formula, symmetry, theory, result
Au2AgIn, I-4m2, r²SCAN, In 5p orbital occupancy per atom 2.4; E_F-referenced center of mass of the occupied In 5p partial DOS -3.99 eV
AgUNbO6, #163, r2SCAN+SOC, energy separation of the spin-split valence bands 0.00 meV; k-linear spin-splitting coefficient of the valence band 0.00 eV Å; spin-splitting energy ΔE (CB) 0.00 meV; spin-splitting coefficient α_CB 0.00 eV Å
BaCuCrSe3, #11, r²SCAN, average volume per atom 23.4 Å³ per atom
Hf6RuSb2, P-62m, r²SCAN, elastic shear modulus 66.4 GPa; Young's modulus of elasticity 171 GPa; transverse contraction ratio 0.29; crystallographic density D_x 12.5 g/cc; K 133 GPa; A_U 0.27